crystal, space group, functional, average volume per atom [Å^3/atom]
intermetallic Li4Ag2Ga, C2, r2SCAN+rVV10, 16.9